DFT-r2SCAN run on Sc₃ZnAl₃Si₂ (scandium zinc aluminum silicide) (P6̄2m, #189) finished: CIE L* = 80, CIELAB red-green coordinate a* = -4, CIELAB yellow-blue coordinate b* = 4, chroma C* = 6
DFT-r2SCAN run on TaNb₂Rh₅ intermetallic (Pbam, #55) finished: CIE L* = 80, CIELAB red-green coordinate a* = 1, CIELAB yellow-blue coordinate b* = -1, chroma C* = 1
DFT-r2SCAN run on Sc4Pd3Sn (R-3m) finished: main component Vzz of the EFG tensor at Sn = -2.74 ×10²¹ V/m², asymmetry parameter η of the Sn EFG tensor = 0.00
DFT-HSE06 run on Ac₂AuIrO₈ (actinium gold iridium oxide) (P1̄, #2) finished: calculated band gap = 1.04 eV
DFT-r2SCAN run on LaRhAgGa₂ intermetallic (P4/nmm, #129) finished: reflectance (λ = 450 nm) = 50 %, reflectance (λ = 550 nm) = 56 %, reflectance (λ = 633 nm) = 57 %, reflectance (λ = 650 nm) = 58 %
r2SCAN shifted to the HSE06 gap run on Zr₂As₂O₁₂S (Cc, #9) finished: refractive index in the long-wavelength limit = 1.65, optical permittivity ε_opt = 2.73, n(589 nm) = 1.67, double refraction at long wavelengths = 0.012, birefringence at 589 nm = 0.013, V-number = 45
DFT-r2SCAN run on CaTiAs (calcium titanium arsenide) (P4/nmm, #129) finished: ΔEf = -1.01 eV/atom
DFT-r2SCAN run on BaPtCd₂ intermetallic (Cmcm, #63) finished: real dielectric function ε1(633 nm) = -3.0, Im(ε) at 633 nm = 18
DFT-r2SCAN run on Mg6Ir5Cu (Cmmm) finished: mean atoms-in-molecules (AIM) basin volume for Mg = 4.9 Å3, mean atoms-in-molecules (AIM) basin volume for Ir = 26.0 Å3, mean atoms-in-molecules (AIM) basin volume for Cu = 17.8 Å3
r2SCAN+U run on nickel(II) chromate (Cmcm, #63) finished: ∂Eg/∂p = -23.2 meV/GPa, calculated V(dE_g/dV) = 1.83 eV, calculated change in the smallest direct energy gap per unit volumetric strain = 1.88 eV, volume scaling exponent of the magnetic moment = 0.04, bulk modulus B = 79.0 GPa
DFT-r2SCAN run on V₆MnSi (vanadium manganese silicide) (Pm3̄, #200) finished: absorption cross section per unit volume of a small sphere in water from 400 to 700 nm = 11 μm²/μm³, absorption cross section per unit volume of a small sphere in water from 700 to 1350 nm = 2.7 μm²/μm³
DFT-r2SCAN run on Ti3MnIr2 (P4/mmm) finished: mean imaginary dielectric constant ε₂ due to interband transitions at wavelengths of 800 to 2500 nm = 25